rev-vdW-DF2//r2SCAN+rVV10 run on SiMe3(NMe2) adsorbed on hydroxylated β-Ga2O3(010), with 5.8 terminal OH and 5.8 bridging OH per nm², adsorbed as the whole molecule, 0.73 per square nanometre (remark: not checked against measurements) finished: adsorption energy (negative if bound) = -0.88 eV